Simulation summary

Crystal & Symmetry & Theory & E$_{surf}$ [J/m^2] \\
\hline
(001) fcc Sc surface & - & DFT (r2SCAN) & 1.2 \\
(011) K1 Mg5 Pt2 surface & No. 71 & r²SCAN+rVV10 & 0.8 \\
(001) Si5 Y3 surface & No. 43 & DFT (r2SCAN) & 1.0 \\
(010) Al5 Co6 Mn1 surface & No. 65 & DFT (r2SCAN) & 2.1 \\